First-principles data

r2SCAN+rVV10 gives the etch step HBr(g) → Br (on 1 Ir) + H (on 1 O) (HBr splitting its H-Br bond, starting over Ir and O) on Ir(111), with a quarter layer of O in fcc hollows (2×2) (1.02 nm^2 surface supercell) (remark: not checked against measurements; no saddle was found) an energy barrier from the start of the reaction path of 0.00 eV.
r2SCAN+rVV10 predicts that the reaction Hf(OtBu)4 → C16H35HfO4* + H* (by C-H scission; Hf(OtBu)4 = tetrakis(tert-butoxo)hafnium) on bare Ru(0001) surface (simulation cell cross-section 1.57 nm²) (remark: this method missed its lab check on barriers) has an activation energy from the adsorbed state of 0.58 eV and an apparent barrier (transition state vs. separated reactants) of -2.32 eV.
rev-vdW-DF2//r2SCAN+rVV10 gives the reaction Mo(C6H6)* + H2 → MoH(C6H6·H)* on amorphous Si3N4 with 4.3 NH2 and 4.3 NH per nm², carrying the product of Mo(C6H6)2 → Mo(C6H6)* + C6H6 (simulation cell cross-section 1.16 nm²) (remark: not checked against measurements; a lower path may exist; includes a rearrangement of the surface; its edge-sharing tetrahedra may be unusually reactive; one patch of a glass that a learned potential made; the adsorbed molecule has a nearly broken bond; the precursor's own reaction is doubtful; the slab has a lower form) an activation energy from the adsorbed state of 0.87 eV.
HSE06-D3(BJ)//r2SCAN+rVV10 predicts that the reaction N-AlEt2* + NH3 → N-AlEt(NH2)* + C2H6 (co-reactant's ligand exchange; following N-H* + AlEt3 → N-AlEt2* + C2H6; the grafted Al is bonded to one N and one NH2 of the surface) on AlN(10$\bar{1}$0) with adsorbed NH$_2$ (one per top Al) and H (one per top N) (periodic surface cell, 0.93 nm²) (remark: r2SCAN+rVV10 missed its lab check on barriers; a higher saddle may lie on the way) has an activation barrier relative to the adsorbed state of 1.51 eV, an apparent activation energy (TS relative to the separated reactants) of 1.09 eV and an energy barrier of the reverse surface reaction, from adsorbed products of 2.00 eV.
rev-vdW-DF2//r2SCAN+rVV10 gives the reaction MoO2Br2 → MoO2Br* + Br* on hydroxylated m-ZrO$_2$($\bar{1}$11), bridging OH coverage 4.5 nm⁻² (simulation cell cross-section 1.33 nm²) (remark: r2SCAN+rVV10 missed its lab check on barriers; an approximate top, which may be no true saddle; an unconfirmed saddle; includes a rearrangement of the surface; the adsorbed molecule has a nearly broken bond) an activation energy from the adsorbed state of 0.04 eV.
r2SCAN+rVV10 gives the reaction GeH3CH3(g) → GeH2CH3* + H* (dissociative adsorption) at two bonded surface atoms (bare Ge and bare Ge) on hydrogen-passivated germanium (110) surface outside the reaction site (periodic surface cell, 1.36 nm²) (remark: this method missed its lab check on barriers) an activation barrier relative to the adsorbed state of 0.75 eV, an apparent activation energy (TS relative to the separated reactants) of 0.28 eV, a reverse reaction barrier of 2.02 eV and an effective energy barrier (largest climb from any state to any later state on the path) of 0.75 eV.
HSE06-D3(BJ)//r2SCAN+rVV10 with a ωB97M-V cluster correction gives the reaction SiF4(g) → SiF3* + F* (dissociative adsorption) at the two atoms of one dimer (bare Si and bare Si) on Cl-terminated Si(001)-2×1 (except at the reaction site) (slab area 2.36 nm² per cell) (remark: r2SCAN+rVV10 missed its lab check on barriers) an energy barrier relative to the adsorbed reactants of 0.44 eV, a ΔE‡ relative to separated reactants of 0.07 eV, a reverse barrier height of 1.85 eV and an overall E$_a$ (max. rise from any state to a later state) of 0.44 eV.
optB88-vdW//r2SCAN+rVV10 gives the reaction Mo(NtBu)2(NMe2)2 → C12H29MoN4* + H* (by C-H scission; Mo(NtBu)2(NMe2)2 = bis(tert-butylimido)bis(dimethylamido)molybdenum) on bare Pt(111) surface (simulation cell cross-section 1.07 nm²) (remark: r2SCAN+rVV10 missed its lab check on barriers; its electronic state is in doubt) an activation energy from the adsorbed state of 0.84 eV and an apparent barrier (transition state vs. separated reactants) of -2.28 eV.